| Crystal | Symmetry | Case | Method | Remark | Result | experimental value |
|---|---|---|---|---|---|---|
| Co4V2Si3Ge | Amm2, orthorhombic | - | HISS | doubtful: the cells may be in different spin or electronic states, so their differences needn't come from the stated change | density of states within about 0.4 eV of the Fermi level 0.243 states/eV per atom; spin polarisation near the Fermi level 19.56 %; largest spin moment on one atom 2.522 μB | - |
| Cs2RuCl6 | Fm-3m | - | DFT (r2SCAN) | doubtful: the run may have ended in a false, metastable or unconverged electronic or spin state | calculated widest gap near the Fermi level 1.258 eV; calculated gap between filled and empty levels 0.000 eV | - |
| BaCaCdPAs(100) slab | Cmc2_1, orthorhombic | 8.7 Å thin film | vdW-DF | - | calculated smallest direct gap 0.906 eV | - |
| LiRuO3(001) slab | Pnma, orthorhombic | 10.0 Å thin film | HISS | doubtful | calculated band gap 1.00 eV | - |
| CdHg4SeTe4 | Imm2 | (010) surface, 9.1 Å film | hybrid DFT (HSE06) | doubtful: it includes the strain energy of another functional's geometry | surface energy 0.14 J/m2 | - |
| VCoNi | Imm2, orthorhombic | - | DFT (PBEsol) | - | volume 10.9 Å³/atom | - |
| ordered TaW0.75Mo0.25 | Pmmm, orthorhombic | neutral V_Ta defect (next to 8 W), 32-site supercell, all Δμ = 0 relative to the elemental phases | r²SCAN+SOC | doubtful: it includes the strain energy of another functional's geometry | formation energy 5.07 eV | - |
| Fe5Co3PdNi | P4mm, tetragonal | - | DFT (PBEsol) | without LO-TO splitting | highest zone-center phonon frequency 278 cm-1 | - |
| RhPt8Al2(001) slab | C2/m, monoclinic | 17.7 Å thin film | hybrid DFT (HSE06) | - | work function 4.86 eV | - |
| CoSn2 | I4/mcm, tetragonal | Rh_Co defect, site fraction 1/8 | DFT (r2SCAN) | - | lattice constant a 6.327 Å; lattice constant c 5.468 Å; mean distance from the doped site to its 10 nearest neighbours 2.771 Å; change in volume per atom 1.242 % | - |
| MnWO4 | P-1, triclinic | Cu_Mn defect, site fraction 1/6 | hybrid DFT (HSE06) | - | density of states within about 0.4 eV of the Fermi level 0.065 states/eV per atom; spin polarisation near the Fermi level -24.88 %; net spin moment of the cell 6.894 μB; largest spin moment on one atom 4.425 μB | - |
| Ba8RhAu4 | R-3m, rhombohedral | neutral V_Ba defect (3-fold site), 26-atom host supercell | DFT (r2SCAN) | - | mean outward shift of the defect site's first shell of neighbours -0.113 Å; largest shift of a host atom 0.134 Å | - |
| CoPt5(010) slab | Cmmm, orthorhombic | 5.8 Å thin film | r²SCAN+rVV10 | - | density of states within about 0.2 eV of the Fermi level 0.836 states/eV per atom; largest spin moment on one atom 2.378 μB | - |
| Ba2Mg6Ge3 | P-62m, hexagonal | - | SevenNet-l3i5 (machine-learned potential) | - | shear modulus (Hill average) 17.65 GPa; Young's modulus (Hill average) 45.60 GPa; elastic constant C11 61.21 GPa; elastic constant C12 24.29 GPa; elastic constant C13 22.48 GPa; elastic constant C33 67.58 GPa | - |
| LiTl2GaF6 | P-3m1, trigonal | neutral V_F defect, 30-site supercell, all Δμ = 0 relative to the elemental phases | AM05 | doubtful: it includes the strain energy of another functional's geometry | formation energy 5.16 eV | - |
| anatase TiO2 | I41/amd | under -1% of biaxial strain in the (001) plane | TASK | - | calculated widest gap near the Fermi level 3.100 eV; calculated gap between filled and empty levels 3.100 eV | unstrained TiO2 (anatase, I41/amd): band gap 3.2 eV (bulk value) |
| Co9B2Ge4 | I-42m, tetragonal | neutral Co_i defect, 30-atom host supercell | hybrid DFT (HSE06) | - | density of states within about 0.4 eV of the Fermi level 0.183 states/eV per atom; spin polarisation near the Fermi level 13.98 %; net spin moment of the cell 19.01 μB; largest spin moment on one atom 1.495 μB | - |
| Sc3RuRh2Ga3 | P-62m, hexagonal | - | DFT (r2SCAN) | - | volume 16.4 Å³/atom | - |
| MnCo6P4 | P-6m2, hexagonal | Ni_Co defect (11-fold site), 8.33% Ni-doped | DFT (PBEsol) | - | lattice constant a 6.461 Å; lattice constant c 3.279 Å; mean distance from the doped site to its 11 nearest neighbours 2.442 Å; change in volume per atom 0.280 % | - |
| ScHf4Rh5(110) slab | P4/mmm, tetragonal | 6.9 Å thin film | HISS | - | calculated band gap 0.00 eV | - |
| La6In2Sb | P-62m | (10-10) surface, 7.5 Å film | DFT (LDA) | - | density of states within about 0.2 eV of the Fermi level 1.591 states/eV per atom | - |
| La3Rh2NiSn3(10-10) slab | P-62m, hexagonal | 19.4 Å thin film | DFT (r2SCAN) | - | density of states within about 0.2 eV of the Fermi level 0.534 states/eV per atom | - |
| Y3Zn2Ga4 | C2/m | Cd substituting for Ga (next to 2 Ga and 1 Zn), 1 in 12 | DFT (PBEsol) | - | density of states within about 0.4 eV of the Fermi level 0.519 states/eV per atom | - |
| Pd2SeS3 | P21 | Te substituting for Se, 1 in 4 | HSE12s | - | density of states within about 0.4 eV of the Fermi level 0.014 states/eV per atom | - |